DFT results

Within r2SCAN+rVV10, a (010)-oriented surface of WMoO$_{6}$ (Pmn2$_{1}$) is found to have an ionization potential (semilocal DFT) of 8.52 eV and an electron affinity χ from a semilocal functional of 6.79 eV.
A (102)-oriented surface of Hf$_{2}$ZrO$_{6}$ (P4$_{2}$/nmc) (against: GaN) was studied in r2SCAN (remark: about 0.6 eV more on a face of like energy), where its ionization potential (semilocal DFT) equals 6.95 eV and its electron affinity χ from a semilocal functional equals 2.03 eV.
Within r2SCAN+rVV10, a (001)-oriented surface of SrBi$_{4}$ZnO$_{12}$ (P2$_{1}$/m) (atoms: as cut) is found to have an ionization potential (semilocal DFT) of 7.39 eV and an electron affinity χ from a semilocal functional of 6.10 eV.
A (100)-oriented surface of MnGeF$_{8}$ (C2/m) was studied in r2SCAN+rVV10, where its ionization potential (semilocal DFT) equals 10.11 eV and its electron affinity χ from a semilocal functional equals 8.13 eV.
A (110)-oriented surface of Mg$_{3}$CdTe$_{4}$ (I$\bar{4}$2m) (atoms: as cut, against: water) was studied in r2SCAN+rVV10, where its ionization potential (semilocal DFT) equals 5.22 eV and its electron affinity χ from a semilocal functional equals 2.53 eV.
Within r2SCAN+rVV10, a (10$\bar{1}$4)-oriented surface of KLuO$_{2}$ (R$\bar{3}$m) is found to have an ionization potential (semilocal DFT) of 4.07 eV and an electron affinity χ from a semilocal functional of -0.11 eV.
Within r2SCAN+rVV10, the (100) surface of Cs2Lu4MgTe8 (Pmma) (atoms: as cut) is found to have an ionization potential (semilocal DFT) of 3.76 eV and an electron affinity χ from a semilocal functional of 2.44 eV.
A (10$\bar{1}$0)-oriented surface of CaY$_{8}$MgSi$_{6}$O$_{26}$ (P3) was studied in r2SCAN (remark: about 2.0 eV more on a face of like energy; a learned potential puts a cut that couldn't be used 0.33 J/m² lower), where its ionization potential (semilocal DFT) equals 5.54 eV and its electron affinity χ from a semilocal functional equals 0.17 eV.
A (110)-oriented surface of ScVO$_{4}$ (Pnma) was studied in r2SCAN+rVV10, where its ionization potential (semilocal DFT) equals 8.11 eV and its electron affinity χ from a semilocal functional equals 4.50 eV.
The (10-10) surface of CuZn10GaS12 (P31m) (against: water) was studied in r2SCAN, where its ionization potential (semilocal DFT) equals 4.87 eV and its electron affinity χ from a semilocal functional equals 3.94 eV.
The (110) surface of CaZr2O5 (Cmcm) (against: GaAs) was studied in r2SCAN, where its ionization potential (semilocal DFT) equals 6.22 eV and its electron affinity χ from a semilocal functional equals 1.35 eV.
A (100)-oriented surface of PN$_{2}$H (P2$_{1}$2$_{1}$2$_{1}$) (atoms: as cut) was studied in r2SCAN, where its ionization potential (semilocal DFT) equals 7.06 eV and its electron affinity χ from a semilocal functional equals 1.66 eV.
Within r2SCAN, a (10$\bar{1}$4)-oriented surface of Sr$_{2}$NF (R$\bar{3}$m) (remark: about 0.6 eV more on a face of like energy) is found to have an ionization potential (semilocal DFT) of 2.62 eV and an electron affinity χ from a semilocal functional of 0.66 eV.
Within r2SCAN+U+rVV10, a (001)-oriented surface of W$_{5}$Re$_{2}$O$_{22}$ (C2) is found to have an ionization potential (semilocal DFT) of 8.82 eV and an electron affinity χ from a semilocal functional of 6.30 eV.
The (0001) surface of AlPO4 (R-3) was studied in r2SCAN+rVV10, where its ionization potential (semilocal DFT) equals 8.53 eV and its electron affinity χ from a semilocal functional equals 2.56 eV.
Within r2SCAN+rVV10, a (110)-oriented surface of HgBeS$_{2}$ (I$\bar{4}$2d) is found to have an ionization potential (semilocal DFT) of 6.14 eV and an electron affinity χ from a semilocal functional of 4.25 eV.
A (0001)-oriented surface of KBa$_{2}$PCl$_{2}$ (P6$_{3}$/mmc) was studied in r2SCAN, where its ionization potential (semilocal DFT) equals 1.10 eV and its electron affinity χ from a semilocal functional equals -0.56 eV.
Within r2SCAN+rVV10, a (010)-oriented surface of LiCuSiS$_{3}$ (Cc) (against: water) (remark: a learned potential puts a cut that couldn't be used 0.08 J/m² lower) is found to have an ionization potential (semilocal DFT) of 5.38 eV and an electron affinity χ from a semilocal functional of 3.16 eV.
A (0001) slab of trigonal TlCrReO₈ (P3̄) was studied in r2SCAN+rVV10, where its ionization potential (semilocal DFT) equals 9.20 eV and its electron affinity χ from a semilocal functional equals 6.91 eV.
A (20$\bar{1}$)-oriented surface of Hg$_{2}$(SO$_{4}$)F$_{2}$ (C2/c) was studied in r2SCAN+rVV10, where its ionization potential (semilocal DFT) equals 7.83 eV and its electron affinity χ from a semilocal functional equals 6.35 eV.
Within r2SCAN+rVV10, the (010) surface of BiInF8 (Cmmm) is found to have an ionization potential (semilocal DFT) of 10.26 eV and an electron affinity χ from a semilocal functional of 8.49 eV.
A (001)-oriented surface of AlTi$_{4}$Ge$_{2}$AsO$_{16}$ (Pmma) was studied in r2SCAN+rVV10, where its ionization potential (semilocal DFT) equals 7.92 eV and its electron affinity χ from a semilocal functional equals 6.28 eV.
The (010) surface of Cd(OH)F (P212121) (against: Si) was studied in r2SCAN (remark: edges about 1.0 eV higher on a face of like energy), where its ionization potential (semilocal DFT) equals 7.34 eV and its electron affinity χ from a semilocal functional equals 4.74 eV.
Within r2SCAN+D3, a (010)-oriented surface of Cd$_{5}$(SH)S$_{4}$Cl (Pmn2$_{1}$) is found to have an ionization potential (semilocal DFT) of 7.71 eV and an electron affinity χ from a semilocal functional of 5.92 eV.